Simulation summary

| Formula | Space group | Method | Result |
|---|---|---|---|
| Sc6Ru5 | Immm | DFT-r2SCAN | orbital-resolved DOS at EF for Sc 3d (eV⁻¹ per Sc atom) 0.46; orbital-resolved DOS at EF for Ru 4d (eV⁻¹ per Ru atom) 0.43 |
| SrPdAu11 | C2/m | DFT-r2SCAN | Im ε_inter at ħω = 0.5 eV 62; Im ε_inter at ħω = 0.75 eV 50; Im ε_inter at ħω = 1 eV 42; Im ε_inter at ħω = 1.25 eV 27; Im ε_inter at ħω = 1.5 eV 17; Im ε_inter at ħω = 2 eV 12 |
| BaHfSe3 | P63/mmc | r2SCAN+rVV10 | real dielectric function ε1(633 nm) 8.5; imaginary dielectric function ε2(633 nm) 1.7 |
| ZnGeO3 | Pmma | DFT-r2SCAN | O 2p electron count per atom (filled states) 5.1; DOS-weighted average of E − E_VBM over occupied O 2p states -3.66 eV |
| EuCu(SeO3)2 | C2/c | r2SCAN+U | ΔHf -1.5 eV atom⁻¹ |
| Cr2MoSiO6 | P1 | r2SCAN+U shifted to the HSE06 gap | computed absorption edge offset above Eg 0.29 eV; photon energy hν at the 10 per micron onset of direct absorption 2.85 eV; α_dir(589 nm) 0.00 per μm; theoretical maximum power conversion efficiency of a 0.5 μm thick solar cell from direct absorption 11.0 % |
| TaFe4Zn | F-43m | DFT-r2SCAN | bulk modulus K 178 GPa |
| SrEuMnO4 | I4mm | r2SCAN+U | real dielectric function ε1(633 nm) 2.8; imaginary dielectric function ε2(633 nm) 1.2 |